{"compound": "InSb(110) surface without adsorbates", "system": "reaction Ga(CH3)3(g) → Ga(CH3)2* + CH3* (dissociative adsorption; Ga(CH3)2 goes to the Sb atom and CH3 to the In atom) at two bonded surface atoms (bare In and bare Sb), surface supercell of 1.80 nm²", "method": "r2SCAN+rVV10", "net Bader charge of the reacting Sb atom at the saddle point [e]": -0.65, "net Bader charge of the reacting In atom at the saddle point [e]": 0.67, "net Bader charge of the reacting Ga atom at the saddle point [e]": 1.13, "net Bader charge of the reacting C atom at the saddle point [e]": -0.44}
{"compound": "otherwise clean AlSb(110)", "system": "reaction H* + H* → H2(g) (recombinative desorption) at two bonded surface atoms (Al-H and Sb-H), 1.61 nm² cell", "method": "r2SCAN+rVV10", "net Bader charge of the reacting Sb atom at the saddle point [e]": -1.04, "net Bader charge of the reacting Al atom at the saddle point [e]": 1.87}